Q: What does r²SCAN give for the (100) surface of Ga6P3Sb2As (space group C2) (thickness t = 18.4 Å)?
A: The E_surf is 0.6 J m⁻².

Task: estimate the GGA-PBE result for the (001) surface of marcasite FeTe2 (space group Pnnm) (5.8 Å film) (remark: doubtful).
Answer: E_surf 1.0 J m⁻²

Task: estimate the LDA result for the (010) surface of Ag3SnP7 (space group P21/m) (thickness t = 11.0 Å) (remark: doubtful: it includes the strain energy of another functional's geometry).
Answer: E_surf 1.1 J m⁻²

Q: What does r²SCAN give for the (001) surface of MnP-type NiSi (space group Pnma) (8.4 Å film) (remark: doubtful: it includes the strain energy of another functional's geometry)?
A: The E_surf is 2.0 J m⁻².

Q: What does GGA-PBE give for the (111) surface of nickel (thickness t = 5.9 Å) (remark: doubtful: it includes the strain energy of another functional's geometry)?
A: The E_surf is 1.9 J m⁻².
Experiment gives Ni (fcc, Fm-3m) a mean surface energy of 2.27 J/m² (best value, extrapolated to 0 K).

Task: estimate the PBE+D3(BJ) result for the (100) surface of cristobalite-like boron arsenate (thickness t = 6.9 Å) (remark: doubtful: it includes the strain energy of another functional's geometry).
Answer: E_surf 1.7 J m⁻²

Task: estimate the PBE+D3(BJ) result for the (11-20) surface of Be2Cd2HgTe5 (space group R3m) (thickness t = 6.4 Å) (remark: doubtful: it includes the strain energy of another functional's geometry).
Answer: E_surf 0.4 J m⁻²

Task: estimate the PET-OMat-S (machine-learned potential) result for the (001) surface of CoNiGeSi (space group P21) (thickness t = 9.0 Å).
Answer: E_surf 1.3 J m⁻²